First-principles data

Within MS-B86bl, ordered Ga0.5Al0.5P0.75Sb0.25 (space group R3m) is found to have a cell volume per atom of 22.8 Å3/atom. Zn2Sc2S2Se3 (space group P-3m1) was studied in LDA, where its cell volume per atom equals 21.9 Å3/atom.